Simulation summary

PET-OMAD-S (machine-learned potential) gives In2Ge(1 1 0) surface (Fm-3m) (thickness t = 4.8 Å) a surface energy of 0.5 J/m².